TASK run on C dangling bond (backed by three Si, a C adatom over a second-layer C) with N in place of the C near the interface of SiO2 on the polar faces of 4H-SiC, 0.4 Å into a-SiO₂ from interface 1, SiO₂/4H-SiC(0001) (Si face) (remark: one site in one model; shallow levels aren't counted; includes a wider rearrangement of the stack) finished: equilibrium defect charge at EF − EV = 0, referenced to the 4H-SiC valence band = 2 e, stable charge state for EF at the 4H-SiC conduction band minimum = -1 e